| crystal | functional | remark | calculated Tauc gap [eV] | refractive index at 633 nm |
|---|---|---|---|---|
| a-Nb$_{0.35}$Ti$_{0.13}$Te$_{0.52}$O$_x$ | r²SCAN with HSE06's shift | a learned potential made the glass | 3.60 | 2.210 |